compound; system; method; remark; result
8-formula-unit perovskite BaZrO3 cell containing 2 Y in place of Ba and 1 vacant Ba site; energetically lowest arrangement found, zero-stress geometry, Pmm2, pseudocubic a ≤ b ≤ c, monodomain at 0 K, strain-clamped; GGA-PBEsol; "the same calculation in r2SCAN+rVV10 missed its lab check; the cell is polar, so this may be a frozen ferroelectric's response"; "Tr(ε_static)/3 32.4; static dielectric constant along a 30.8; static κ along the b axis 31.5; static k value in the c direction 34.8"
amorphous In-Ga-Zn-O (In:Ga:Zn = 2:1:1); "Zn atom (bonded to 4 O; 2.17 Å from the defect) at an O vacancy with one H 2.6 Å away (charge -1; as H on metal; the missing O was bonded to 1 In, 1 Ga and 2 Zn; the metals nearest to the vacant site are Ga at 1.6 Å, In at 1.7 Å, Zn at 2.2 Å, Zn at 2.3 Å and Zn at 3.6 Å)"; HSE06 on r2SCAN geometries; "such values missed their lab check; a learned potential made the glass; metals trap two of the electrons, and in HSE06 such forms are almost never as stable as charge +1; the sign means little, as η is near 1"; nuclear quadrupole coupling constant C_Q of ⁶⁷Zn -30.4 MHz
pristine Rh(111); "band of the C-C stretch of CH bonded to two C and Rh (mixed with the bend of CH bonded to two C and Rh; the higher in wavenumber of 2 such; 2 modes per cell) at the reacting site before the step C5H5* + H* → CpH (earlier: CpH dissociates at a bond to H), computational cell 1.0 nm² in area"; r2SCAN+rVV10; such values missed their lab check in r2SCAN+rVV10; "minimum harmonic wavenumber among the band's modes 1287 cm-1; highest harmonic frequency in the band 1315 cm-1"
the gas-phase protolysis Ru(OH)F4 + H2O → Ru(OH)2F3 + HF; -; PBE0-D3(BJ)//ωB97X-D3(BJ); "the same calculation in ωB97M-V missed its lab check on activation energies; spin-contaminated"; enthalpy of the doublet transition state relative to the separated reactants at 298 K 2.9 kJ mol⁻¹
baddeleyite (zirconium oxide); defect pair of a Hf atom occupying a Zr lattice site and a Ga atom occupying a Zr lattice site, charge 0, spin 1/2, about C1 symmetry, nucleus: O with 1 Ga at 2.17 Å and 2 Zr at 2.28 to 2.29 Å, with the most spin; DD-PBE0 on HSE06 geometries; a lower, rearranged state exists; "isotropic hyperfine parameter a for ¹⁷O -44.6 MHz; A_dip(¹⁷O) (A∥ = A_iso + 2A_dip) -127 MHz; e²qQ/h for ¹⁷O -14.3 MHz; local spin population from Voronoi analysis 0.872 electrons"
hydroxylated α-cristobalite SiO2(101) (single silanols, 4.9 OH/nm²); "reaction B-O-H* + ZnEt2 → B-O-ZnEt* + C2H6 (next cycle's ligand exchange; following O-H* + BCl3 → O-BCl2* + HCl and then O-BCl2* + H2O → O-BCl(OH)* + HCl and then O-BCl(OH)* + H2O → O-B(OH)2* + HCl; the grafted B is bonded to one O of the surface), simulation box cross-sectional area: 1.63 nm2"; r2SCAN+rVV10; -; "vacuum-aligned highest occupied eigenvalue of the initial slab -8.05 eV; vacuum-aligned lowest empty level of the slab before the surface reaction -1.42 eV; change in outward dipole moment per cell from the initial surface to the transition state 0.03 e Å"
bare amorphous Al2O3; "C atom (in C2H6In; bonded to 3 H and In; one of 2 alike) of reacted InMe3 (split into C2H6In (on O) and CH3 (on Al)), coverage 0.90 per nm²"; r2SCAN+rVV10; "one small patch, and a learned potential made the glass; other products may be lower"; "r(C-H) 1.09 Å; r(C-In) 2.14 Å; vertical offset Δz from the highest non-H atom of the pre-adsorption surface 1.8 Å"
OH-terminated m-HfO2(001) (7.6 bridging OH nm⁻²); "surface Hf atom (bonded to 6 O, and to O of the adsorbate; 1.1 Å below the adsorbate-free surface's top heavy atom) beside intact adsorbed MeOH, θ = 0.95 nm⁻²"; r2SCAN ΔSCF on r2SCAN+rVV10 geometries; "its lab check passed, but had no case like this; less sure for a transition metal in a compound"; "Hf 4f7/2 chemical shift referenced to the substrate's own Hf 4f7/2 line 0.06 eV; Hf 4f7/2 XPS shift due to initial-state effects, measured from the substrate's own peak -0.17 eV; final-state component of the Hf 4f7/2 CLS (referenced to the substrate line) 0.23 eV"